Computed values

K2GaI5 (space group I4mm, #107) by r2SCAN+rVV10 => EFG V_zz (K) 0.044 ×10²¹ V/m², EFG asymmetry (K) 0.68, size of the K NMR quadrupolar coupling C_Q 0.064 MHz, highest-frequency K NQR line 0.034 MHz, EFG V_zz (Ga) 1.21 ×10²¹ V/m², EFG asymmetry (Ga) 0.00
ZnAs (zinc monoarsenide) (space group Imm2, #44) by DFT (r2SCAN) => EFG V_zz (Zn) 5.48 ×10²¹ V/m², EFG asymmetry (Zn) 0.24, size of the Zn NMR quadrupolar coupling C_Q 16.2 MHz, highest-frequency Zn NQR line 4.79 MHz, EFG V_zz (As) 25.3 ×10²¹ V/m², EFG asymmetry (As) 0.10
K2MnSnI6 (space group R-3, #148) by r2SCAN+U+rVV10 => EFG V_zz (K) 0.89 ×10²¹ V/m², EFG asymmetry (K) 0.00, size of the K NMR quadrupolar coupling C_Q 1.30 MHz, highest-frequency K NQR line 0.652 MHz, EFG V_zz (Mn) 0.32 ×10²¹ V/m², EFG asymmetry (Mn) 0.01
ordered Hf2Sn0.5Si0.5C (space group P-6m2, #187) by DFT (r2SCAN) => EFG V_zz (Sn) -29.0 ×10²¹ V/m², EFG asymmetry (Sn) 0.00, EFG V_zz (Si) -7.78 ×10²¹ V/m², EFG asymmetry (Si) 0.00, EFG V_zz (C) 0.20 ×10²¹ V/m², EFG asymmetry (C) 0.00